First-principles data

Rh2Fe2LiP12 (space group C2/m, no. 12) by r²SCAN => V/N 14.4 A^3/atom
Ga2Be2La (space group I4/mmm, no. 139) by GGA-PBEsol => net magnetization 0.00 μ_B/atom
MgTl2 (space group I4/mmm) by r²SCAN => formation enthalpy 0.01 eV per atom
Ca2Pb7F18 (space group P42/mnm) by GGA-PBEsol => V/N 16.2 A^3/atom
Cs2Pd3S4 (space group Fmmm) by HSE06 => computed band gap Eg 2.39 eV
Cu2CsS2 (space group I4/mmm, no. 139) by r²SCAN => crystal density 4.98 g/cm³, formation energy ΔEcp relative to the most competing phases -9 meV atom⁻¹, energy of cohesion 3.58 eV per atom, N(EF) 0.61 per eV per atom
FeNiBi2O6 (space group R3, no. 146) by r2SCAN+U => largest local moment 3.91 μB, spontaneous magnetization 0.00 T, energy change from FM to the most stable non-FM ordering -125 meV per magnetic atom
Hf2In3NCl2 (space group P-3m1, no. 164) by r2SCAN+rVV10 => signed spin polarisation of the current (majority +, minority −) 0.0 %, rms Fermi velocity 9.31 10⁵ m/s, electron mean free path–resistivity product λρ_0 15.7 10⁻¹⁶ Ω m², best-axis resistivity scaling figure of merit ρ0 × λ 10.5 10⁻¹⁶ Ω m², largest principal value of the plasma frequency tensor 6.82 eV
Pb2OSe (space group P21/m, no. 11) by rev-vdW-DF2 => formation enthalpy -0.81 eV per atom
Ba3SbF4 (space group Pbam) by r2SCAN+rVV10 => formation enthalpy -3.46 eV per atom
SnYSbO6 (space group P321, no. 150) by a calculation of effective masses (r2SCAN on HSE06's structure, without spin-orbit coupling) => average effective mass of holes 16.35 m_0, heaviest principal electron mass 0.39 m_0, vertical energy gap from the conduction band edge to the next band up 1.90 eV, hole DOS mass 17.92 m_0, hole effective mass in the lightest direction 7.48 m_0, largest principal effective mass of holes 40.13 m_0
Cs3Cd4As4 (space group I4/mmm) by r²SCAN => V/N 31.1 A^3/atom
NbAg2KS4 (space group I-42m, no. 121) by GGA-PBE => crystal density 3.79 g/cm³, formation energy ΔEcp relative to the most competing phases 64 meV atom⁻¹, energy of cohesion 3.85 eV per atom
Th2SrBaN4 (space group R-3m, no. 166) by r2SCAN+rVV10 => formation enthalpy -1.53 eV per atom
KNa2I3O9 (space group P3c1, no. 158) by r²SCAN => optical dielectric constant calculated with r2SCAN 3.24
Y6NiI10 (space group P-1) by r2SCAN+rVV10 => formation enthalpy -1.41 eV per atom
PdMg3 (space group P63/mmc, no. 194) by r²SCAN => crystal density 3.84 g/cm³, formation energy ΔEcp relative to the most competing phases 26 meV atom⁻¹, energy of cohesion 2.70 eV per atom, N(EF) 0.46 per eV per atom
zinc-blende MgSe (space group F-43m) by HSE06 => computed direct band gap 3.62 eV; vs experimental value: band gap 4.05 eV (zinc blende, 300 K)
PbLa3C (space group Pm-3m, no. 221) by r2SCAN with the coupling to phonons => Sommerfeld constant γ from r2SCAN 10.16 mJ/(mol K²)
Sn2SiS4 (space group P2/c, no. 13) by r2SCAN+rVV10 => V/N 26.3 A^3/atom
ThC2 (space group C2, no. 5) by r2SCAN+rVV10 => formation enthalpy -0.39 eV per atom; vs experimental value: ThC2 (monoclinic, C2/c): formation enthalpy -117.2 kJ/mol (298 K)
CdMgS2 (space group R-3m, no. 166) by HSE06 => formation enthalpy -1.10 eV per atom
CaPbBr4 (space group P21212) by HSE06 => computed direct band gap 4.28 eV
HfTiCl2 (space group R3m) by r²SCAN => formation enthalpy -1.43 eV per atom